Calculated properties

When bis(ethylcyclopentadienyl)ruthenium adsorbed on a full inhibitor layer of thiophene (bound by thiophene → C4H3S* + ½ H2; 4.7 per nm²) on bare Cu(111) (1.48 nm² cell) is calculated with r2SCAN+rVV10, the closest approach of the molecule's Ru to any inhibitor H atom is 2.91 Å, the height of the precursor's Ru relative to the undisturbed layer's topmost non-H atom is 3.0 Å and the net QTAIM (Bader) charge of the adsorbed species is 0.00 e.